We ran r²SCAN on the (100) facet of Ag$_{3}$W$_{5}$ (Immm) (film 8.3 angstroms in thickness) and found that its density of states within about 0.2 eV of the Fermi level is 0.764 states/eV per atom. We ran PBEsol on a Sb-for-Al substitution (Sb$_{Al}$) in Al$_{2}$Ru (I4/mmm) (substitution level 1/32) and found that its substitution energy is 1.87 eV. We ran rev-vdW-DF2 on a (10-11) film of Ag$_{2}$Pt (~11 Å slab cut parallel to the {511} planes of the cubic parent structure) and found that its work function is 4.93 eV. We ran PET-MAD-S 1.6 (machine-learned potential) on a neutral Ag-site vacancy (V$_{Ag}$) in AgIr$_{3}$Sc$_{4}$ (P4/mmm) (32-atom supercell, elemental reference states) and found that its formation energy is 1.31 eV. We ran PBEsol on the (010) facet of BaO$_{3}$ (Aea2) (film 3.6 angstroms in thickness) and found that its electron affinity is 1.61 eV. We ran HSE06 on the (010) facet of O$_{6}$SnTa$_{2}$ (C2/m) (film 7.7 angstroms in thickness) and found that its surface energy is 0.54 J/m². When the (001) facet of BBaCuSe$_{3}$ (C2/m) (film 14.1 angstroms in thickness) is calculated with PBEsol, the surface energy is 0.14 J/m². We ran r²SCAN on the (100) facet of As$_{5}$B$_{4}$Ga (Imm2) (film 5.2 angstroms in thickness) and found that its mean distance to the nearest neighbour is 2.091 Å, its distance between the film's outermost nuclei is 4.365 Å and its shortest distance between two atoms is 2.028 Å. When the (010) facet of Cd$_{3}$Cl$_{2}$O$_{2}$ (P2$_{1}$/c) (film 10.1 angstroms in thickness) is calculated with HSE06, the calculated band gap is 2.73 eV. When a neutral Sr-site vacancy (V$_{Sr}$) in Al$_{4}$Au$_{3}$SbSr$_{2}$ (P-4m2) (30-atom supercell, elemental reference states) is calculated with HSE06 (remark: doubtful: it includes the strain energy of another functional's geometry), the formation energy is 2.96 eV. When B5PAs2Sb2 (Imm2) is calculated with PBEsol (remark: doubtful: the gap is so narrow that the bands may be inverted), the electron effective mass is 0.34 electron masses. We ran r²SCAN+rVV10 on the (11-20) facet of Ca$_{3}$N$_{2}$ (P-3m1) (film 5.8 angstroms in thickness) and found that its calculated smallest direct gap is 0.830 eV. In experiments on bulk Ca3N2 (α, anti-bixbyite, Ia-3), the band gap is 1.55 eV. When a neutral La interstitial in La2ZrPd9 (P4/mmm) (24-atom cell) is calculated with r²SCAN, the density of states within about 0.4 eV of the Fermi level is 0.292 states/eV per atom. When a Ga-for-Cd substitution (Ga$_{Cd}$) in wurtz-stannite Ag$_{2}$CdS$_{4}$Si (substitution level 1/4) is calculated with PBEsol (remark: doubtful: the moment doesn't fit the electron count, so bands are partly filled on this k-mesh), the net spin moment of the cell is 0.779 μB and the largest spin moment on one atom is 0.168 μB. We ran PET-MAD-S 1.6 (machine-learned potential) on a Pb-for-Ge substitution (Pb$_{Ge}$) in GeSc$_{2}$Te$_{4}$ (C2/m) (substitution level 1/5) and found that its substitution energy is -0.82 eV. When CrCs$_{2}$F$_{6}$Rb (Fm-3m) is calculated with PET-OMat-S (machine-learned potential), the bulk modulus is 31 GPa.